First-principles data

Ba₂GeS₄ in P2₁/m, p-type transport | HSE06 + SOC | Seebeck coefficient at 300 K (doping 1e+18 per cm³) 554 μV/K | Seebeck coefficient at 300 K (doping 1e+19 per cm³) 357 μV/K | Seebeck coefficient at 300 K (doping 1e+20 per cm³) 173 μV/K | Seebeck coefficient at 300 K (doping 1e+21 per cm³) 39 μV/K
wurtz-kesterite Ag₂CdS₄Sn, p-type transport | r²SCAN + SOC (remark: The undoped crystal's own electrons and holes change the coefficient by 10 μV/K or more up to 10¹⁸ per cm³ at 900 K, and the second set's often at heavier doping and lower temperature too. Those values hang on the gap, and on giving electrons and holes the same relaxation time. r2SCAN usually makes a gap too narrow. HSE06 gives these bands a gap of 1.59 eV) | Seebeck coefficient at 300 K (doping 1e+18 per cm³) 567 μV/K | Seebeck coefficient at 300 K (doping 1e+19 per cm³) 372 μV/K | Seebeck coefficient at 300 K (doping 1e+20 per cm³) 200 μV/K | Seebeck coefficient at 300 K (doping 1e+21 per cm³) 75 μV/K
monoammonium phosphate (NH₆PO₄) in I-42d, electrons as charge carriers | r²SCAN + SOC | Seebeck coefficient at 300 K (doping 1e+18 per cm³) -409 μV/K | Seebeck coefficient at 300 K (doping 1e+19 per cm³) -217 μV/K | Seebeck coefficient at 300 K (doping 1e+20 per cm³) -71 μV/K
lanthanum zirconium oxide (La₂Zr₂O₇) in C2/m, p-type transport | HSE06 + SOC | Seebeck coefficient at 300 K (doping 1e+18 per cm³) 689 μV/K | Seebeck coefficient at 300 K (doping 1e+19 per cm³) 491 μV/K | Seebeck coefficient at 300 K (doping 1e+20 per cm³) 299 μV/K | Seebeck coefficient at 300 K (doping 1e+21 per cm³) 131 μV/K